Calculations on Ti3VO8 (C222) with PBEsol yield a density of states within about 0.4 eV of the Fermi energy of 0.321 states/eV per atom, a spin polarization near E_F of 80.21 %, a maximum spin magnetic moment on a single atom of 0.839 μ_B and a formation energy referenced to the I41/amd phases of TiO2 and VO2 of 22.07 meV atom⁻¹.
With r2SCAN+rVV10, we obtain for TaFePt14 (P4/mmm) a density of states within about 0.4 eV of the Fermi energy of 0.928 states/eV per atom, a spin polarization near E_F of -2.43 % and a maximum spin magnetic moment on a single atom of 3.603 μ_B.
With PBEsol, we obtain for a neutral Ni interstitial in Sc4RhNi2 (R-3m) (28-atom host supercell) a density of states within about 0.4 eV of the Fermi energy of 0.661 states/eV per atom.
Calculations on a neutral missing Pd atom in YPdAl5 (P4/mmm) (28-atom host supercell) with mBEEF yield a density of states within about 0.4 eV of the Fermi energy of 0.303 states/eV per atom.
With HSE06, we obtain for LaIrRhSb2 (P4/nmm) a density of states within about 0.4 eV of the Fermi energy of 0.501 states/eV per atom.
With r²SCAN, we obtain for a neutral missing Fe atom (site 1 of 2) in Fe3Al5 (P4/mmm) (32-atom host supercell) (remark: doubtful) a density of states within about 0.4 eV of the Fermi energy of 0.675 states/eV per atom, a spin polarization near E_F of -4.68 %, a total magnetization of the cell of 0.860 μ_B and a maximum spin magnetic moment on a single atom of 0.948 μ_B.
With HSE06, we obtain for Mn12Ge2SnSi (Fm-3) a density of states within about 0.4 eV of the Fermi energy of 0.402 states/eV per atom, a spin polarization near E_F of -39.18 % and a maximum spin magnetic moment on a single atom of 3.983 μ_B.
With r2SCAN+D3(BJ), we obtain for a substitutional Hf impurity at the Nb site in Ti4NbAl11 (P4mm) (substituted fraction x = 1/4) a density of states within about 0.4 eV of the Fermi energy of 0.397 states/eV per atom.
Calculations on UFeGa5 (P4/mmm) with PBEsol yield a density of states within about 0.4 eV of the Fermi energy of 0.996 states/eV per atom, a spin polarization near E_F of 20.46 % and a maximum spin magnetic moment on a single atom of 1.166 μ_B.
With r²SCAN, we obtain for V4AlC2P (P-6m2) a density of states within about 0.4 eV of the Fermi energy of 0.483 states/eV per atom.
With vdW-DF-cx, we obtain for TaNbAs2Se2 (C2/c) a density of states within about 0.4 eV of the Fermi energy of 0.624 states/eV per atom.
With PBEsol, we obtain for MgFe6P4 (P-6m2) a density of states within about 0.4 eV of the Fermi energy of 1.014 states/eV per atom.
With r²SCAN, we obtain for Y2Pt2GaSn2 (P1) a density of states within about 0.4 eV of the Fermi energy of 0.386 states/eV per atom and a formation energy referenced to the C2/m phases of Y2Pt2Ga3 and Y2Pt2Sn3 of -15.86 meV atom⁻¹.
With r2SCAN+D3(BJ)-ATM, we obtain for a neutral Ru-on-Al antisite (site 1 of 6) in WRuCu2Al6 (Amm2) (30-atom cell) a density of states within about 0.4 eV of the Fermi energy of 0.421 states/eV per atom.
With HSE06, we obtain for a substitutional Au impurity at the Zn site in LaPt2Zn2 (I4/mmm) (substituted fraction x = 1/10) a density of states within about 0.4 eV of the Fermi energy of 0.372 states/eV per atom.
With r2SCAN+rVV10, we obtain for a substitutional Mn impurity at the Co site in CaCo2BP (I4mm) (substituted fraction x = 1/10) a density of states within about 0.4 eV of the Fermi energy of 0.431 states/eV per atom.
Calculations on a substitutional Co impurity at the Ni site in Sc4IrNiCu2 (R-3m) (substituted fraction x = 1/4) with HSE06 yield a density of states within about 0.4 eV of the Fermi energy of 0.526 states/eV per atom.
Calculations on GeSiC (I-4m2) with PBEsol yield a density of states within about 0.4 eV of the Fermi energy of 0.196 states/eV per atom.
With vdW-DF2, we obtain for Au5Ag6Cu (Immm) a density of states within about 0.4 eV of the Fermi energy of 0.267 states/eV per atom.
Calculations on a substitutional Hf impurity at the Ta site in TaSnSe2 (P63/mmc) (substituted fraction x = 1/8) with PBEsol yield a density of states within about 0.4 eV of the Fermi energy of 0.422 states/eV per atom.
Calculations on a substitutional Sb impurity at the Si site (site 1 of 4) in HfW2TiSi4 (Pm) (substituted fraction x = 1/16) with HSE06 yield a density of states within about 0.4 eV of the Fermi energy of 0.236 states/eV per atom.
With N12, we obtain for MgCd3Pt6Si2 (R3m) (remark: doubtful: the average over energy may be far from the value at the Fermi level itself, and can even change the other way) a density of states within about 0.4 eV of the Fermi energy of 0.271 states/eV per atom.
Calculations on Ca2MnPd9 (P4/mmm) with r²SCAN yield a density of states within about 0.4 eV of the Fermi energy of 0.725 states/eV per atom, a spin polarization near E_F of -8.81 % and a maximum spin magnetic moment on a single atom of 4.283 μ_B.
Calculations on BaNb4O6 (Cmmm) with HSE06 yield a density of states within about 0.4 eV of the Fermi energy of 0.164 states/eV per atom.